Calculated properties

single CuInP₂S₆-type layer of CuSbP₂Se₆, zero polar displacement, clamped to the polar-phase cell | r²SCAN+rVV10 (remark: not checked against measurements) | total energy referenced to the polar configuration: 99.68 meV per 10-atom cell
Ti₅Si₃ in P6₃/mcm, no. 193, antimony impurity atoms dissolved, chemical-potential range limited by precipitation of the pure elements or by vacancies forming spontaneously, without other compounds as competing phases | PBEsol on r²SCAN geometries (remark: not checked against measurements) | equilibrium activation energy for diffusion by the interstitial mechanism, relative to its most stable site (Ti-rich limit): 4.64 eV | equilibrium activation energy for diffusion by the interstitial mechanism, relative to its most stable site (Si-rich limit): 3.03 eV
SiGe (F-43m) at 6.25% O occupancy of the Ge site (1.5×10²¹ O atoms per cm³), ordered alloy, periodic array of neutral dopants, at the undoped r2SCAN lattice, site symmetry mm2, no spin-orbit coupling | HSE06 on r²SCAN geometries (remark: not checked against measurements) | computed undoped host band gap: 1.091 eV
beta-Ga₂O₃, Se_{O} center, charge +1, spin 1/2, on the O site with 3 Ga at a mean 1.91 Å, about C1 symmetry, nucleus: Ga with 3 O at 1.81 to 1.83 Å and 1 Se at 2.32 Å, 2.32 Å from the atom with the most spin | r²SCAN on HSE06 geometries (remark: this charge is never the stable one) | C_Q(⁶⁹Ga): 35.1 MHz | ∫(ρ↑ − ρ↓) dV over the atom's Voronoi cell: -0.001 electrons
CuAu-I ordered InGaAs2 in P-4m2, Sn on In's site next to a vacancy of Ga, In and Ga in alternate (001) planes (the real alloy is mostly random), charge -2, atom: As with 1 Ga at 2.47 Å, 1 Sn at 2.59 Å and 1 In at 2.62 Å, 2.3 Å from the defect | DFT (r2SCAN) | QTAIM atomic charge of As in the ground state: -0.50 e | defect-induced change in the Bader charge on arsenic: 0.19 e
formation of N(CH₃)₂* and SiBr* from SiBrN(CH₃)₂* on (021)-oriented C49-TiSi₂ with silicon termination (axis convention a < c < b) | rev-vdW-DF2 | d_TS(N-Si), breaking bond: 2.43 Å | magnitude of the TS imaginary frequency with the slab atoms held fixed: 118 cm^-1 | net charge on the adsorbate at the saddle point (Bader partitioning): -0.85 e | ZPE difference between transition state and initial state: -0.04 eV
ZnS in P6₃mc, no. 186, wurtzite phase, under uniaxial tensile stress in the [2-1-10] direction | DFT-PBEsol | true axial stress σ_t under 15% tensile strain: 9.88 GPa | true axial stress σ_t under 17.5% tensile strain: 10.6 GPa | true axial stress σ_t under 20% tensile strain: 11.1 GPa | true axial stress σ_t under 22.5% tensile strain: 11.4 GPa | true axial stress σ_t under 25% tensile strain: 11.5 GPa | true axial stress σ_t under 27.5% tensile strain: 11.4 GPa
reaction Ru(acac)2(CO)2* → Ru(acac)2(CO)* + CO* on Ru(0001) precovered with 5.0 CH3 per nm², 1.59 nm² cell, acac: acetylacetonate | harmonic transition-state theory on r²SCAN+rVV10//rev-vdW-DF2 (remark: the same calculation in rev-vdW-DF2 missed its lab check on clean surfaces' barriers; may be too fast, as any rise to the separated fragments isn't counted) | log10 of the forward rate coefficient in s⁻¹ at 200 °C: 10.0 | log10 of the forward rate coefficient in s⁻¹ at 300 °C: 10.5 | log10 of the forward rate coefficient in s⁻¹ at 400 °C: 10.9
ZrO₂ in the tetragonal P42/nmc phase with 3.12% silicon and 3.12% cerium substitution on the cation sublattice, zero pressure, one Zr₃₀SiCeO₆₄ SQS | DFT (r2SCAN) (remark: not checked against measurements) | pseudocubic lattice parameter, shortest axis: 5.095 Å | b_pc (a_pc ≤ b_pc ≤ c_pc): 5.097 Å | largest pseudocubic lattice parameter: 5.229 Å
dissociation of adsorbed SiH₄ into adsorbed SiH₃ and H on Cl-precovered Mo(321) (7.2 Cl atoms per nm²), slab cell with a surface area of 1.11 nm² | r²SCAN+rVV10//rev-vdW-DF2 (remark: not checked against measurements; an adsorbed state may be short-lived; it may split as it lands) | surface reaction energy ΔE, each adsorbate in its own cell: -1.68 eV
amorphous indium gallium oxide with an atomic In:Ga ratio of 1:5, O atom (bonded to 3 Ga; 3.02 Å from the defect) at an O vacancy holding one H (charge -1; as H on metal; the missing O was bonded to 3 Ga; nearest metals Ga at 1.9 Å, Ga at 2.1 Å, Ga at 2.2 Å, Ga at 3.2 Å and Ga at 3.3 Å) | DFT (r2SCAN) (remark: not checked against measurements; a learned potential made the glass; metals trap two of the electrons, and in HSE06 such forms are almost never as stable as charge +1; without the cell's charged background, about 0.2 eV higher per unit of positive charge; with the core hole its sign may differ) | O 1s XPS binding energy shift (initial-state approximation) referenced to the mean of all O sites in the defect-free film: -0.25 eV | initial-state O 1s core-level binding energy shift relative to the same atom in the defect-free structure: -0.12 eV
alpha-cristobalite SiO₂ (101) surface carrying 4.9 × 10¹⁴ single silanols/cm², band of the O-H stretch of hydrogen-bonded OH bonded to Hf (mixed with the O-H stretch of weakly hydrogen-bonded OH bonded to Si; one mode per cell) at the reacting site after the step O-HfBr3* + H2O → O-HfBr2(OH)* + HBr (earlier: HfBr4 binds at O-H and loses Br as HBr), 1.6 nm² per periodic cell | rev-vdW-DF2 (remark: such values missed their lab check in r2SCAN+rVV10; the product may have lower forms) | harmonic frequency ω: 3489 cm^-1
Mg(11-20) surface in P6₃/mmc, no. 194, 15.9 Å thick slab, stepped cleavage, 5.14 × 10.99 Å surface cell, Mg atom 1.47 Å below the topmost atom | DFT (r2SCAN) | nearest-neighbor Mg-Mg distance: 3.13 Å
thermal ALD of MoSi₂ by sequential MoF₆ and then Si₃H₈ exposures on Mo/Si-terminated tetragonal-phase MoSi₂(110), doses: 10 Pa for 2 s then 100 Pa for 10 s, with 5 s purges | a mean-field microkinetic model on RPBE//rev-vdW-DF2 (worse than guessing on published processes) (remark: this model missed its lab check; some by-products' volatility is assumed; saturation is unsure, as dense layers rebuild the surface; no growth of MoSi2; that may be false, as this functional puts deposition too far uphill) | net Mo loading per cycle at T = 100 °C: 0.14 atoms/nm² | net Si loading per cycle at T = 100 °C: 0.29 atoms/nm²
gaseous Rh(hfac)(cod), name: (1,5-cyclooctadiene)(hexafluoroacetylacetonato)rhodium | binary-encounter-Bethe (BEB) theory on G0W0 levels//ωB97X-D3(BJ) (remark: not checked against measurements) | ⟨σ_ion v⟩ for Maxwellian electrons at kT_e = 2 eV: 1.3e-15 m³/s | ⟨σ_ion v⟩ for Maxwellian electrons at kT_e = 3 eV: 9.1e-15 m³/s | ⟨σ_ion v⟩ for Maxwellian electrons at kT_e = 5 eV: 5.6e-14 m³/s | ⟨σ_ion v⟩ for Maxwellian electrons at kT_e = 10 eV: 2.9e-13 m³/s
4H-SiC in P63mc, Si on C's site next to interstitial H, on the hexagonal site of C, net spin 1 μB at charge 0 and 0 μB at charge -1, in a metastable form at charge -1 | hybrid DFT (HSE06) (remark: one charge is never the lowest (negative U); such barriers missed their lab check, and real ones can be far lower) | electron capture barrier E_b (classical, CCD, initial charge state q = 0): 0.23 eV | Marcus activation energy for electron capture by the defect in charge state 0: 0.10 eV | classical hole trapping barrier from configuration-coordinate potential energy curves, defect charge -1 before capture: 0.86 eV | non-radiative hole-capture barrier by Marcus theory, starting from charge state -1: 0.31 eV
aminated m-HfO₂(001) (bridging NH₂: 3.8 nm⁻², bridging OH: 3.8 nm⁻²), band of the Hf-N stretch of NH2 bonded to two Hf (one mode per cell) at the reacting site after the step N-H* + MoO2Cl2 → N-MoO2Cl* + HCl, 1.1 nm² per periodic cell | DFT-PBEsol (remark: such values missed their lab check in r2SCAN+rVV10; the product may have lower forms; less sure, as it couples to atoms that were held) | harmonic frequency ω: 487 cm^-1
rutile TiO2 with 1 Sc for Ti and 1 Sb for Ti in 16 formula units, lowest arrangement found, stress-free, space group Fmm2, the ideal rutile cell's axes a ≤ b | PBEsol on r²SCAN+rVV10 geometries (remark: not checked against measurements; its symmetry isn't settled) | avg. Ti Born effective charge (BEC, aa component): 6.14 e | mean Born charge of titanium in the b direction: 6.14 e | mean Born effective charge Z*_cc of Ti: 7.40 e | avg. Sb Born effective charge (BEC, aa component): 5.57 e | mean Born charge of antimony in the b direction: 5.57 e | mean Born effective charge Z*_cc of Sb: 5.94 e
SiH₃N(CH₃)₂ adsorbed on Ru/Si-terminated CsCl-type RuSi(110) precovered with 14.4 Si per nm², slab cell with a surface area of 0.97 nm² | r²SCAN+rVV10//rev-vdW-DF2 (remark: the same calculation in rev-vdW-DF2 missed its lab check on clean surfaces; it may split as it lands; it binds differently on the clean surface) | ΔΔE_ads vs. clean surface (positive = weaker binding): 1.61 eV
CoF₂ (bulk) in P42/mnm, etch reaction CoF2(s) + 2 CH4(g) → Co(CH3)2(g) + 2 HF(g) | r²SCAN+rVV10 | overall ΔE per removed atom: 6.20 eV
gas-phase insertion reaction of SiF₂ with Ti(CH₃)Cl₃ giving Ti(SiClF₂)(CH₃)Cl₂ | ωB97X-D3(BJ) | S(products) − S(reactants) at 298 K and 1 bar: -160.1 J/(mol K) | zero-point energy correction to the reaction enthalpy: 5.1 kJ mol⁻¹
bilayer of H-WSTe (S-W-Te from the bottom) in AbA AbA stacking, anion positions in capital letters, lowest atomic plane first | optB86b-vdW (remark: not checked against measurements; rough, as the gap is nearly or fully closed) | potential step (top vacuum minus bottom vacuum): 2644.1 mV
thermal ALD of NiSi on Ni/Si-terminated NiSi(111) from Ni(EtCp)2, then Si₂H₆, doses: 10 Pa for 2 s then 100 Pa for 10 s, with 5 s purges | a mean-field microkinetic model on rev-vdW-DF2 (worse than guessing on published processes) (remark: this model missed its lab check; growth from the precursor alone may be false; the model has no sink for the precursor's carbon, so any that stays limits growth; no growth of NiSi; that may be false, as this functional puts deposition too far uphill) | net Ni loading per cycle at T = 100 °C: 0.077 atoms/nm² | net Si loading per cycle at T = 100 °C: 0.15 atoms/nm²
HfC in Fm-3m, F trapped at a vacancy of Hf, F next to 5 Hf and 1 C, host C displaced off the lattice sites, including the vacancy's formation, F taken from F2 gas, removed Hf referred to the pure element | DFT (r2SCAN) (remark: not checked against measurements) | energy of solution ΔE_sol (ZPE not included): 3.69 eV | dissolution energy including zero-point vibrational energy: 3.71 eV